Simulation summary

SrCaZnP<sub>2</sub> (space group Cmc2<sub>1</sub>), carbon replacing phosphorus (C<sub>P</sub>), site 4a at 0 0.17 0.73, in the growth that favours it most by r2SCAN with HSE06 band edges (remark: further charges may be stable) => ΔH<sub>f</sub> (E<sub>F</sub> = E<sub>VBM</sub> + E<sub>g</sub>/2) 2.49 eV
ZrO<sub>2</sub> (space group Pca2<sub>1</sub>), lithium replacing zirconium (Li<sub>Zr</sub>), in the growth that favours it most by r2SCAN with HSE06 band edges (remark: further charges may be stable) => ΔH<sub>f</sub> (E<sub>F</sub> = E<sub>VBM</sub> + E<sub>g</sub>/2) 0.64 eV
α-quartz-type GaAsO4 (space group P3121), Si on Ga's site, in the growth that favours it most by r2SCAN with HSE06 band edges => ΔH<sub>f</sub> (E<sub>F</sub> = E<sub>VBM</sub> + E<sub>g</sub>/2) -0.07 eV
Na3As (space group P63/mmc), interstitial Na, in the growth that favours it most by r2SCAN with HSE06 band edges => ΔH<sub>f</sub> (E<sub>F</sub> = E<sub>VBM</sub> + E<sub>g</sub>/2) -0.13 eV
LaAs<sub>2</sub> (space group P2<sub>1</sub>/c), sulfur replacing arsenic (S<sub>As</sub>), site 4e at 0.46 0.15 0.67, in the growth that favours it most by r2SCAN+rVV10 with HSE06 band edges (remark: further charges may be stable) => ΔH<sub>f</sub> (E<sub>F</sub> = E<sub>VBM</sub> + E<sub>g</sub>/2) 0.98 eV
La<sub>2</sub>ZnTiO<sub>6</sub> (space group P2<sub>1</sub>/c), vacancy on the oxygen sublattice (V<sub>O</sub>), site 4e at 0.34 0.22 0.04, in the growth that favours it most by r2SCAN with HSE06 band edges => ΔH<sub>f</sub> (E<sub>F</sub> = E<sub>VBM</sub> + E<sub>g</sub>/2) 0.74 eV
Cd<sub>4</sub>Se<sub>3</sub>S (space group Pmn2<sub>1</sub>), europium replacing cadmium (Eu<sub>Cd</sub>), site 4b at 0.24 0.67 0.0, in the growth that favours it most by r2SCAN+rVV10 with HSE06 band edges => ΔH<sub>f</sub> (E<sub>F</sub> = E<sub>VBM</sub> + E<sub>g</sub>/2) 1.16 eV
Cu3PSe4 (space group I-42m), interstitial H, in the growth that favours it most by r2SCAN with HSE06 band edges => ΔH<sub>f</sub> (E<sub>F</sub> = E<sub>VBM</sub> + E<sub>g</sub>/2) 1.71 eV